compound & system & functional & remark & net charge of the adsorbed species by Bader analysis [e] & change in work function due to adsorption [eV] & highest harmonic wavenumber of the adsorbate [cm⁻¹] \\
\hline
COOH adsorbed on Ir(111) precovered with 7.8 CO per nm² & 1.03 nm² cell & rev-vdW-DF2 & the layer rearranges into a higher form than its reference, and a lower one may exist & -0.24 & -0.06 & 3546 \\